Calculated properties

AcRbS2 (space group P63/mmc) by r²SCAN+D4 (remark: without LO-TO splitting) → highest optical phonon frequency at Γ 254 cm-1
Ta2SnS4Se2 (space group C2/m) by r²SCAN+D3(BJ) (remark: without LO-TO splitting) → highest optical phonon frequency at Γ 374 cm-1
NbCoSi (space group F-43m) by GGA-PBEsol (remark: without LO-TO splitting) → highest optical phonon frequency at Γ 339 cm-1
ZrNb2CN2 (space group I4mm) by PET-MAD-S 1.6 (machine-learned potential) (remark: without LO-TO splitting) → highest optical phonon frequency at Γ 626 cm-1